First-principles data

With RPBE on r2SCAN+rVV10 geometries, we obtain for a shorted FeCAP made of (111)-oriented Pca21 ZrO2 and Ru(0001) electrodes (6 cation planes thick, hcp Ru strained to fit the film, abrupt single-domain model, polarization counted from cubic fluorite, with 1/2 O added and 1/2 H added for each outermost cation at its top interface, polarized toward the top interface) (remark: not checked against measurements) a shift of the top interface's electron barrier from the stoichiometric interface's of 0.42 eV.
Calculations on a shorted FeCAP made of (001)-oriented Pca21 Hf0.5Zr0.5O2 and W(110) electrodes (8 ML (cation planes), ordered, bcc W strained in-plane to the film, sharp interfaces, single domain, cubic-fluorite reference for P, top-interface terminal cations all swapped for Ta with 1/2 extra O each, P away from the top interface) with PBEsol on r2SCAN+rVV10 geometries (remark: not checked against measurements) yield a shift of the top interface's electron barrier from the stoichiometric interface's of 0.45 eV.
With r2SCAN+rVV10, we obtain for a shorted FeCAP made of (001)-oriented Pca21 HfO2 and (111)-oriented, titanium-terminated TiN electrodes (8 cation planes thick, rock-salt TiN strained to fit the film, abrupt single-domain model, polarization counted from cubic fluorite, with 1/2 O removed and 1/2 N added for each outermost cation at its top interface, polarized toward the top interface) (remark: not checked against measurements; a band edge is near the Fermi level in r2SCAN+rVV10, so carriers may spill into the film; electrons in the film probably pin an interface's barrier) a shift of the top interface's electron barrier from the stoichiometric interface's of -1.00 eV.
With TASK on r2SCAN+rVV10 geometries, we obtain for a shorted FeCAP made of (001)-oriented Pca21 Hf0.5Zr0.5O2 and Mo(110) electrodes (8 cation planes thick, ordered alloy, bcc Mo strained to fit the film, abrupt single-domain model, polarization counted from cubic fluorite, with Zr in place of all the outermost cations at its top interface, polarized toward the top interface) (remark: not checked against measurements) a shift of the top interface's electron barrier from the stoichiometric interface's of 0.74 eV.